{"formula": "Cu", "sg": "Fm-3m", "case": "cleavage through a sheet of Te on Cu sites in the (100) plane, 3.92 Te per nm² or 1 per 4 primitive cells of the plane, neutral cell, cut between atomic planes 1.79 Å apart", "xc": "r2SCAN", "cohesive stress at a rigid separation of 0.25 Å [GPa]": 12.6, "cohesive stress at a rigid separation of 0.45 Å [GPa]": 15.6, "cohesive stress at a rigid separation of 0.53 Å [GPa]": 15.8, "cohesive stress at a rigid separation of 0.65 Å [GPa]": 15.4, "cohesive stress at a rigid separation of 0.9 Å [GPa]": 13.1, "cohesive stress at a rigid separation of 1.4 Å [GPa]": 8.05}
{"formula": "V_Al near the interfaces of SiO2 on polar-terminated Al0.25Ga0.75N", "case": "3.1 Å into the Al0.25Ga0.75N from interface 1, the metal face, (0001), of Al0.25Ga0.75N against SiO2, at a site bonded to 4 N", "xc": "HSE06", "remark": "one site in one model; the defect moves or rebonds away from this site", "net magnetic moment (spin only) in charge state +3 [μB]": 0.00, "d_min(N–N) across the vacancy, q = +3 [Å]": 1.12}
{"formula": "bare tetragonal SrTiO3(001), SrO-ended", "case": "ordered monolayer of the amine C8H19N (R-NH2 → RNH2*, R = octyl), 3.3 molecules per nm², 1 per cell", "xc": "optB88-vdW on rev-vdW-DF2 geometries", "remark": "not checked against measurements", "reaction energy per molecule relative to the uncoated surface and gas-phase molecules (negative = favorable) [eV]": -1.61}
{"formula": "product complex of the gas-phase protolysis Rh(C2H4)2(acac) + N2H4 → Rh(NH2NH)(C2H4)2 + Hacac", "case": "singlet; Hacac: acetylacetone (enol), acac: acetylacetonate", "xc": "PBE0-D3(BJ)//ωB97X-D3(BJ)", "remark": "not checked against measurements", "ΔH(298 K) relative to separated reactants [kJ mol⁻¹]": 46.2}
{"formula": "SiH2I2 adsorbed on a silicon-terminated NiSi2(111) slab precovered with 6.1 iodine atoms per nm²", "case": "1.15 nm² cell", "xc": "rev-vdW-DF2", "total net Bader charge summed over the adsorbate atoms [e]": 0.00, "ΔWF on adsorption [eV]": -0.15, "harmonic ν_max of the adsorbate [cm^-1]": 2186}
{"formula": "amorphous oxide of Ga and Zn in the atomic ratio 1:1", "case": "O atom (neighbours Ga at 1.92 Å (which has 4 O), Ga at 1.94 Å (4 O), Ga at 2.02 Å (4 O), Zn at 2.05 Å (4 O); 3.96 Å from the defect) at an O vacancy (charge +2; the missing O was bonded to 2 Ga and 1 Zn; nearest metals Ga at 2.0 Å, Ga at 2.1 Å, Zn at 2.5 Å, Ga at 3.3 Å and Ga at 3.4 Å)", "xc": "HSE06 on r2SCAN geometries", "remark": "such values missed their lab check; a learned potential made the glass", "oxygen-17 quadrupolar coupling C_Q [MHz]": -3.32, "asymmetry parameter of the nuclear quadrupole interaction": 0.09}
{"formula": "interstitial O defect in the near-interface region of a SiO2/4H-SiC(1-100) stack", "case": "0.0 Å into the 4H-SiC from interface 2, bonded to 1 C + 1 Si at charge +1, bonded to 2 Si at charge -2, Fermi level at the VBM of 4H-SiC, against O2 molecules", "xc": "r2SCAN", "remark": "one site in one model; its rebonding leaves an atom further out short of a bond; its depth differs with its charge; not checked against measurements", "defect formation energy in charge state -1 [eV]": 1.69}
{"formula": "the reaction AlH(CH3)2* → AlH(CH3)* + CH3* on Al/Ni-terminated NiAl(110) precovered with 3.2 CH2CHCH2 per nm²", "case": "0.94 nm² cell", "xc": "rev-vdW-DF2", "remark": "the saddle has no imaginary mode on a rigid slab", "breaking Al-C bond distance at the TS [Å]": 2.90, "Bader charge on the adsorbate in the transition state (net) [e]": -0.05, "zero-point vibrational energy correction to the forward reaction barrier [eV]": -0.03}